DFT results

Compound, Case, Functional, Remark, Result
"Rh(111) surface, no adsorbates or surface termination groups", "reaction C5H5* + H* → CpH (ligand's removal by adsorbed hydrogen; following CpH → C5H5* + H*), periodic surface cell, 0.99 nm²", RPBE//r2SCAN+rVV10, not checked against measurements; its electronic state is in doubt; r2SCAN+rVV10's magnetism here may be an artefact, "energy change of reaction, final state = separated products 1.27 eV; reaction energy ΔE before by-product desorption, products adsorbed 0.55 eV; energy needed to release the adsorbed product into the gas phase 0.71 eV"
isolated neutral Mg–Te atom pair, "lowest electronic state found, interaction energy divided by the bare nuclear Coulomb repulsion", scalar-relativistic r2SCAN, not checked against measurements, screening function χ at an internuclear separation of 0.6 Å 0.0467; screening function χ at an internuclear separation of 0.7 Å 0.0339; screening function χ at an internuclear separation of 0.8 Å 0.0240; screening function χ at an internuclear separation of 0.9 Å 0.0168; screening function χ at an internuclear separation of 1 Å 0.0118; screening function χ at an internuclear separation of 1.1 Å 0.00848